compound & symmetry & case & functional & remark & result \\
\hline
TaNbCrRu & P4mm & (110) surface, 8.7 Å film & MS-PBEl & doubtful: it includes the strain energy of another functional's geometry & γ_surf 2.93 J/m2 \\
InNiCoSb & P21 & (100) slab, slab thickness = 14.6 Å & vdW-DF2 & doubtful: it includes the strain energy of another functional's geometry & γ_surf -0.16 J/m2 \\
Mg6InGa5 & C2/m & - & TM & - & average DOS within approximately ±0.4 eV of the Fermi level 0.353 states/eV per atom \\
Heusler ScCu2Ga & Fm-3m & (110) surface, 6.5 Å film & DFT-HSE06 & doubtful: it includes the strain energy of another functional's geometry & γ_surf 1.46 J/m2 \\
TaLi2O3 & C2/m & (010) slab, slab thickness = 8.8 Å & SevenNet-0 (machine-learned potential) & - & γ_surf 1.53 J/m2 \\
Ru4FeAl5 & P4/mmm & (110) surface, 8.4 Å film & DFT-HSE06 & - & theoretical energy gap 0.00 eV \\
CoAgK2H6 & P-3m1 & neutral missing potassium atom (V_K), 30-atom supercell & DFT-r2SCAN & - & net spin magnetization integrated over the cell 1 μ_B; maximum site-projected spin moment 0.316 μ_B \\
Cu3FeZr4 & P4/mmm & neutral missing iron atom (V_Fe), 32-atom supercell, elemental reference states & SevenNet-l3i5 (machine-learned potential) & - & E_form 1.46 eV \\
YMg3Ca2 & P4/mmm & (110) slab, slab thickness = 8.1 Å & HISS & - & work function 3.31 eV \\
Pt8Mo & I4/mmm & (100) slab, slab thickness = 8.3 Å & SCAN+rVV10 & doubtful: it includes the strain energy of another functional's geometry & γ_surf 2.44 J/m2 \\
Mo3NbS3Se5 & Cm & neutral missing selenium atom (V_Se) (site 5 of 5), 24-atom supercell & r2SCAN+rVV10 & - & average DOS within approximately ±0.4 eV of the Fermi level 0.386 states/eV per atom \\
Zn2CdS3 & P31m & (10-10) slab, slab thickness = 17.5 Å & PET-OMAD-S (machine-learned potential) & - & γ_surf 0.39 J/m2 \\